formula  case  functional  remark  ETS relative to the separated reactants [eV]  activation barrier from the adsorbed state [eV]  ΔETS, inhibited minus uninhibited surface, each at its best site [eV]  reaction energy with the products still adsorbed, referenced to the separated reactants [eV]  reaction energy from the separated reactants to the separated products [eV]
amorphous SiO2 surface with an OH density of 4.1 nm⁻²  reaction O-H* + RuCp2 → O-Ru(C5H5)* + CpH (RuCp2 = bis(cyclopentadienyl)ruthenium) at a full inhibitor layer of bis(dimethylamino)dimethylsilane (bound by SiMe2(NMe2)2 + H* → SiC4H12N* + C2H7N; 2.1 per nm²), less one molecule per cell,, 1.45 nm² supercell  HSE06-D3(BJ)//r2SCAN+rVV10  not checked against measurements; one patch of a glass that a learned potential made; the reference layer relaxed to a lower form; the slab has a lower form  1.76  2.57  0.99  0.99  2.03